Computed values

Compound	Symmetry	Theory	Remark	Result	experiment
CoCaOS	P6_3mc	r²SCAN+U	-	atomic volume 17.1 A^3/atom	-
Tl2TeO2F4	C2/m	r²SCAN+rVV10	-	crystal density 7.30 g cm⁻³; formation energy with respect to competing phases 29 meV per atom; cohesive energy 3.58 eV/atom	-
GaCo2YC	Cmcm	DFT-r2SCAN	-	formation enthalpy -0.35 eV/atom	-
Ta2TeS3	P3m1	DFT-r2SCAN	the magnetic order is undecided	maximum local magnetic moment 0.31 μ_B; saturation magnetic polarisation Js 0.12 T; abs(P(EF)) 54 %; min(E_non-FM) − EFM 0.0 meV per magnetic atom	-
BeNiP	Pnma	DFT-r2SCAN	-	computed band-gap energy 0.00 eV	-
τ-boride Al2Co21B6	-	DFT-r2SCAN	-	bulk modulus K 231 GPa	-
Pd5Te	C2/m	DFT-r2SCAN	-	modulus of elasticity in shear 36 GPa; elastic modulus (E) 100 GPa	-
Al2CaAs2O7	R32	DFT-r2SCAN	-	energy of the self-trapped hole level above the valence band maximum 2.27 eV; self-trapping energy of the hole polaron 0.985 eV	-
Sc4Cs4SbP7S28	P1	HSEsol	-	computed band-gap energy 2.93 eV	-
Sn2Cs2O3	I2_13	DFT-r2SCAN	-	crystal density 4.99 g cm⁻³; formation energy with respect to competing phases 10 meV per atom; cohesive energy 3.91 eV/atom	Sn2Cs2O3 (orthorhombic, Pnma): density 4.84 g/cm³
Zr12Ca7SrO32	Cm	DFT-r2SCAN	-	formation enthalpy -3.57 eV/atom	-
Ba2O2F2	C2/m	r²SCAN+rVV10	-	atomic volume 17.7 A^3/atom	-